amorphous-phase InGaZnO4, In atom (bonded to 5 O; 2.92 Å from the defect) at interstitial H (charge +1; as a hydroxyl; nearest metals Zn at 2.4 Å, Ga at 2.5 Å, In at 2.8 Å, In at 2.9 Å and Zn at 2.9 Å) by LAK on r2SCAN geometries (remark: such values missed their lab check, which had only other elements; a learned potential made the glass; includes a lasting rearrangement of the glass) → indium-115 quadrupolar coupling C_Q 297 MHz